| compound | space group | system | functional | remark | result |
|---|---|---|---|---|---|
| amorphous 10:1:1 indium-gallium-zinc oxide | - | In atom (bonded to 5 O at 2.05 to 2.16 Å), pristine, quenched model 1 | LAK on r2SCAN geometries | such values missed their lab check, which had only other elements; a learned potential made the glass | C_Q (e²qQ/h) of ¹¹⁵In -201 MHz |
| diamond cubic Si | #227 | interstitial Mn, energetically preferred configuration in each charge state | DFT-HSE06 | a charge isn't stable at this strain | thermodynamic transition level +1/0 above the valence band edge for +2% biaxial strain on (001), in the most stable defect orientation 0.835 eV |
| ruthenium silicide (RuSi) | #221 | free-standing [110] NW (diameter 0.55 nm), wire stoichiometry Ru$_{4}$Si$_{4}$, 8 atoms in the 1D unit cell, temperature 300 K, axial current flow | DFT-r2SCAN | not checked against measurements; magnetic here, unlike the bulk, perhaps spuriously | G$_{ball}$ 2.69 G₀; ballistic conductance per unit cross-sectional area 0.868 ×10¹⁵ S/m²; ratio of ballistic conductance per cross-sectional area to that of the bulk 2.02; conductivity relative to bulk at the same constant relaxation time 0.938; majority-spin fraction of the ballistic conductance 30 % |
| gas-phase dissociation Ga(NEtMe)3⁺ → Ga(NEtMe)2⁺ + NEtMe | - | - | ωB97M-V//ωB97X-D3(BJ) | not checked against measurements | fragmentation energy at 0 K 1.81 eV |
| intermetallic Ru$_{2}$Al$_{3}$ | #139 | Al excess of 0.2 at.% | r2SCAN + transition-state theory with r2SCAN vibrations | this method missed its lab check on diffusion in compounds; uses lower magnetic states in which it wasn't relaxed; a lower path may exist | E$_{a}$(Al, ⊥ c, 300 °C) for net transport, non-tracer 3.20 eV; common logarithm of the basal-plane net-transport diffusivity (not the tracer value) of aluminum in cm²/s at 100 °C -49.1; common logarithm of the basal-plane net-transport diffusivity (not the tracer value) of aluminum in cm²/s at 300 °C -34.1; common logarithm of the basal-plane net-transport diffusivity (not the tracer value) of aluminum in cm²/s at 400 °C -29.8; D$_{0}$,⟂c(Al), net-transport diffusion coefficient, not tracer 1e-06 cm²/s; activation volume for net-transport (non-tracer) diffusion of Al in the basal plane 0.72 atomic volumes |
| reaction of H$_{2}$O$_{2}$ with SiH(OH)(SiH$_{3}$)$_{2}$ in water to give H$_{2}$O and Si(OH)$_{2}$(SiH$_{3}$)$_{2}$ | - | 1 M undissociated species in pure water, implicit solvent only | r2SCAN-D4/SMD//B3LYP-D4 | checked against only a few measurements | Gibbs free energy of reaction at 25 °C -425.9 kJ mol⁻¹ |
| hexagonal InN | - | substitutional Sn on the In site, Δμ$_{i}$ = 0 for all elements, relative to the elemental phases | DFT-HSE06 | an unsure finite-size correction; not checked against measurements | E$_{form}$ (E$_{F}$ at midgap) -1.16 eV; most stable charge state with the Fermi level at midgap 1 e; ΔE$_{f}$(q = +1) with the Fermi energy at the VBM -1.50 eV |
| low-density amorphous InGaZnO$_{4}$ (5.53 g/cm³) | - | O atom (neighbours Zn at 1.95 Å (which has 4 O), Zn at 1.95 Å (5 O), In at 2.04 Å (5 O); 2.46 Å from the defect) at interstitial H (charge -1; as H on metal; nearest metals In at 1.7 Å, Zn at 2.7 Å, In at 2.7 Å, Zn at 3.9 Å and Ga at 3.9 Å) | r2SCAN ΔSCF | not checked against measurements; a learned potential made the glass; usually not the lowest form at this charge; includes a lasting rearrangement of the glass; without the cell's charged background, about 0.2 eV higher per unit of positive charge | O 1s binding energy relative to the average for oxygen in the defect-free film -0.86 eV |
| amorphous 4:1:1 indium-gallium-zinc oxide | - | In atom (bonded to 6 O; 3.83 Å from the defect) at an O vacancy holding one H (charge +1; as H on metal; the missing O was bonded to 2 In, 1 Ga and 1 Zn; nearest metals In at 2.1 Å, Ga at 2.1 Å, In at 2.2 Å, Zn at 2.4 Å and Zn at 3.4 Å) | HSE06 on r2SCAN geometries | such values missed their lab check, which had only other elements; a learned potential made the glass; the sign means little, as η is near 1 | C_Q (e²qQ/h) of ¹¹⁵In 225 MHz |
| gas-phase reaction Si3H8 → SiH3SiH2 + SiH3 | - | - | ωB97M-V//PBE0-D3(BJ) | not checked against measurements | reaction enthalpy at 298 K 316.8 kJ mol⁻¹ |
| hydroxylated monoclinic ZrO$_{2}$($\bar{1}$11) with 4.5 bridging OH nm⁻² | - | bis(ethylcyclopentadienyl)ruthenium adsorbed on a full inhibitor layer of ethanol (bound by EtOH + OH* → C2H5O* + H2O; 4.5 per nm²), less one molecule per cell,, 1.33 nm² slab cell, gas phase at 10 Pa | transition-state theory on rev-vdW-DF2//r2SCAN+rVV10 | not checked against measurements; with estimated vibrations | log10(θ) at adsorption-desorption equilibrium for the intact molecule, 250 °C, reactions ignored -8.1 |
| Cu | #225 | P randomly substituted for Cu, mean over directions with stationary atoms, 12.0 defects for every 100 sites of the host lattice | LDA + Kubo-Greenwood on PBEsol geometries | not checked against measurements | residual electrical resistivity 63.3 uOhm cm; residual resistivity per unit defect concentration 5.3 μΩ cm per % of sites |
| gaseous Zr(OMe)3(SMe) | - | name: (methanethiolato)trimethoxozirconium | ωB97M-V//ωB97X-D3(BJ) | - | S 3p character of the orbital vacated on vertical ionization 83 %; H 1s character of the orbital vacated on vertical ionization 5 %; O 2p character of the orbital vacated on vertical ionization 5 %; Zr 4d character of the orbital vacated on vertical ionization 5 %; √⟨r²⟩ of the orbital emptied upon vertical ionization 1.6 angstrom |
| monoclinic HfO2 | P21/c | Si on Hf's site next to Sn on Hf's site, charge -2, C1 symmetry | PBEsol at r2SCAN's lattice | the structure may be metastable in r2SCAN | average distance between the defect Si atom and 3 neighboring O atoms 1.663 angstrom |
| In$_{2}$O$_{3}$ in the amorphous phase | - | In atom (bonded to 5 O; 3.44 Å from the defect) at interstitial H (charge +1; as a hydroxyl; nearest metals In at 2.5 Å, In at 2.6 Å, In at 2.9 Å, In at 3.1 Å and In at 3.3 Å) | LAK on r2SCAN geometries | such values missed their lab check, which had only other elements; a learned potential made the glass; the structure isn't a minimum in HSE06 | C_Q (e²qQ/h) of ¹¹⁵In 160 MHz |
| 4H-SiC(0001) with 1 ML of OH atop the surface Si atoms | - | band of the bend of OH bonded to Si (3 modes per cell) at the reacting site before the step O-H* + SiMe3(NMe2) → O-SiMe3* + HNMe2, A$_{cell}$ = 1.0 nm² | r2SCAN+rVV10 | an idealized termination | intensity-weighted mean harmonic frequency 1020 cm^-1; harmonic frequency ω of the deuterated analog (D for H) 759 cm^-1 |
| bare C54-TiSi2(001) | - | F atom (bonded to C; one of 3 alike) of intact adsorbed CF3COOH, coverage 0.64 per nm² | r2SCAN ΔSCF on r2SCAN+rVV10 geometries | its lab check passed, but had no case like this; the thin slab distorts; the surface is metastable, as it has a lower form | F 1s core-level binding energy relative to E$_{F}$ (calibrated against one experimental peak) 688.57 eV |
| amorphous InZnO_x (In/Zn = 2/1) | - | In atom (bonded to 6 O at 2.08 to 2.27 Å), pristine, quenched model 1 | HSE06 on r2SCAN geometries | such values missed their lab check, which had only other elements; a learned potential made the glass | C_Q (e²qQ/h) of ¹¹⁵In 118 MHz |
| ion-pair production of [SH]⁺ and [SH]⁻ from H$_{2}$S$_{2}$ by electron impact in the gas phase | - | parent molecule: disulfane | PBE0-D3(BJ)//ωB97X-D3(BJ) | not checked against measurements | thermochemical reaction threshold ΔE(0 K) 10.88 eV |
| aqueous cleavage of the Si-Si bond of SiF-Si under the dimer of a nine-atom cage cut from Si(100) and capped with H (a cluster model of silicon) by F⁻ | - | associative pathway, 3 additional explicit waters, etchant concentration 1 mol/L | B3LYP-D4/C-PCM | this method missed its lab check; rough, as its top isn't a saddle | Gibbs free energy rise ΔG (25 °C, between the two barrier-defining points of ωB97M-V) 92.3 kJ mol⁻¹ |
| methylated amorphous SiO2 (a model of SiOCH), with 2.8 Si-CH3 and 1.4 OH per nm² | - | inhibitor layer of bis(dimethylamino)dimethylsilane (bound by SiMe2(NMe2)2 + H* → SiC4H12N* + C2H7N), 1.45 nm² cell | optB88-vdW//r2SCAN+rVV10 | r2SCAN+rVV10 missed its lab check on layers' densities and losses; another form might fill its gaps; one patch of a glass that a learned potential made; the slab may have a lower form | coverage at saturation, defined by site exhaustion or by further molecules gaining over 0.5 eV less than the first 0.7 molecules per nm² |
| m-phase HfO$_{2}$(010) film between TiN(001) contacts with 3.7 added oxygen atoms per square nanometer | - | mean line of the regular N atoms inside the electrode in a stack | LAK ΔSCF on r2SCAN geometries | one small model of the interface | N 1s core-level binding energy referenced to E$_{F}$ and calibrated against one experimental peak 397.10 eV |
| the reaction SiH3SiH2SiH2* → SiH2SiH2* + SiH3* on Si-terminated Mo5Si3(110) | - | - | rev-vdW-DF2 | this method missed its lab check; a bond is so stretched that an adsorbate may be little more than its pieces | E$_{a}$ from the adsorbed reactant 0.22 eV |
| perovskite SrTiO3 with 1 Ge for Ti in 4 formula units | - | stress-free, space group P4/m, pseudocubic axes a ≤ b ≤ c | r2SCAN+rVV10 | not checked against measurements | a-axis length 3.869 angstrom; cell parameter along the b axis 3.869 angstrom; lattice constant c 3.875 angstrom; unit-cell volume per formula unit (V/Z) 58.01 Å³; average M–X–M angle between connected octahedra 176.8 deg |
| HfO$_{2}$ with the monoclinic P21/c structure, N incorporated on 9.38% of anion sites, O-site vacancies (4.69%) providing charge compensation | - | Hf$_{32}$O$_{55}$N$_{6}$ cell at its equilibrium lattice parameters | DFT-PBEsol | not checked against measurements | one third of the trace of the optical dielectric tensor 5.22 |
| SiO$_{2}$/4H-SiC structure with polar interfaces | - | C atom (bonded to 1 C at 1.48 Å and 4 Si at 1.70 to 2.06 Å; 2.4 Å from the defect's centre; 4.0 Å into the 4H-SiC from the interface at the C face (000-1) of 4H-SiC) at interstitial C (charge -2; 5.9 Å into the 4H-SiC from the interface at the C face (000-1) of 4H-SiC) in a stack | r2SCAN ΔSCF on HSE06 geometries | atoms' shifts narrowly missed their lab check; one small model of the interface; includes a wider rearrangement of the stack; atoms move off their sites | ΔBE(C 1s) vs. the interior average of defect-free 4H-SiC -2.39 eV |
| reaction Mo(N(CH3)2)* → Mo(CH3NCH2)* + H* on Si-terminated tetragonal MoSi2(112) | - | - | rev-vdW-DF2 | this method missed its lab check; the barrier may be too low, as DFT didn't follow the whole path | E$_{a}$ from the adsorbed reactant 0.53 eV |
| PbHfO$_{3}$ crystallized in a perovskite lattice | - | R3c, cell relaxed at zero pressure, pseudocubic frame with a ≤ b ≤ c | DFT (LDA) | not checked against measurements | average M–X–M angle between connected octahedra 160.4 deg; largest deviation of α, β or γ from 90° 0.1 deg |
| Ru | #194 | Li substitutional | DFT-r2SCAN | - | ΔV$_{rel}$, 216-site supercell -1.2 Å³; minimum interatomic distance between the defect atom and Ru 2.65 angstrom; Q$_{Bader}$(Li), defect atom 0.83 e |
| CH$_{3}$OH/θ-CuAl$_{2}$(001) (Al-terminated) | - | - | optB88-vdW//rev-vdW-DF2 | the same calculation in rev-vdW-DF2 missed its lab check on binding energies | harmonic ΔG$_{ads}$ at 200 °C, 10 Pa 0.37 eV; harmonic ΔG$_{ads}$ at 300 °C, 10 Pa 0.61 eV; harmonic ΔG$_{ads}$ at 400 °C, 10 Pa 0.84 eV |
| third transition state in the aqueous cleavage of the Ge-O bond of Ge(OH)3-OSi(OH)3 (a cluster model of SiGe's oxide) by HCl | - | 3 further explicit waters, etchant at 1 mol/L, its parts already together, associative path; at this point: Ge-O breaks | B3LYP-D4/C-PCM | - | germanium–oxygen separation along the bond to the leaving group 2.486 angstrom; imaginary frequency (absolute value) 70 cm^-1 |
| Ge(111) substrate with a GeO$_{2}$ overlayer | - | the stack's interface 2 | HISS | one small model of the interface; the same calculation in HSE06 missed its lab check | valence-band offset between Ge and amorphous GeO$_{2}$, positive when the Ge VBM is higher 4.03 eV; ΔE$_{C}$ = E$_{C}$(a-GeO$_{2}$) − E$_{C}$(Ge) 1.32 eV |